{"compound": "cristobalite-type BAsO4", "space_group": "I-4", "method": "r2SCAN+rVV10, averaged at 300 K", "direction-averaged hole mass [mₑ]": 3.05}